1. orthorhombic S (C2221): r2SCAN+D3(BJ) (remark: doubtful: it relaxed to a cell whose proportions differ from the given one's by over 8%) directionally averaged hole effective mass (harmonic mean) 0.871 m₀